Simulation summary

- trigonal SnTaZrS6 (P3m1): HSE12s+SOC mean density of states in a window of roughly ±0.2 eV centred on E_F 0.242 states/eV per atom
- orthorhombic NbZr3C4 (Cmmm): DFT (PBEsol) mean density of states in a window of roughly ±0.2 eV centred on E_F 0.244 states/eV per atom